With r²SCAN+U, we obtain for CaCrO(AsO4) (space group C2/c) a mean vibrational wavenumber of the Ca sublattice of 202 cm⁻¹, a mean vibrational wavenumber of the Cr sublattice of 309 cm⁻¹, a mean vibrational wavenumber of the As sublattice of 334 cm⁻¹ and a mean vibrational wavenumber of the O sublattice of 466 cm⁻¹. Calculations on the tungsten carbide W2C (space group Pbcn) with r²SCAN yield a mean vibrational wavenumber of the W sublattice of 145 cm⁻¹ and a mean vibrational wavenumber of the C sublattice of 661 cm⁻¹. Calculations on the yttrium bismuth oxide Y3BiO3 (space group C2/m) with r²SCAN yield a mean vibrational wavenumber of the Y sublattice of 166 cm⁻¹, a mean vibrational wavenumber of the Bi sublattice of 81 cm⁻¹ and a mean vibrational wavenumber of the O sublattice of 372 cm⁻¹. With r²SCAN, we obtain for L12 Pd3Sc a mean vibrational wavenumber of the Sc sublattice of 184 cm⁻¹ and a mean vibrational wavenumber of the Pd sublattice of 132 cm⁻¹. With r²SCAN, we obtain for double perovskite La2LiSbO6 a mean vibrational wavenumber of the Li sublattice of 309 cm⁻¹, a mean vibrational wavenumber of the La sublattice of 129 cm⁻¹, a mean vibrational wavenumber of the Sb sublattice of 246 cm⁻¹ and a mean vibrational wavenumber of the O sublattice of 401 cm⁻¹. Calculations on the niobium arsenide NbAs (space group I41md) with r²SCAN yield a mean vibrational wavenumber of the Nb sublattice of 202 cm⁻¹ and a mean vibrational wavenumber of the As sublattice of 208 cm⁻¹. With r²SCAN, we obtain for the strontium calcium zinc fluoride SrCaZn2F8 (space group I-4) a mean vibrational wavenumber of the Sr sublattice of 155 cm⁻¹, a mean vibrational wavenumber of the Ca sublattice of 223 cm⁻¹, a mean vibrational wavenumber of the Zn sublattice of 183 cm⁻¹ and a mean vibrational wavenumber of the F sublattice of 272 cm⁻¹. With r²SCAN, we obtain for walstromite (Ca2BaSi3O9) a mean vibrational wavenumber of the Ba sublattice of 100 cm⁻¹, a mean vibrational wavenumber of the Ca sublattice of 211 cm⁻¹, a mean vibrational wavenumber of the Si sublattice of 585 cm⁻¹ and a mean vibrational wavenumber of the O sublattice of 487 cm⁻¹.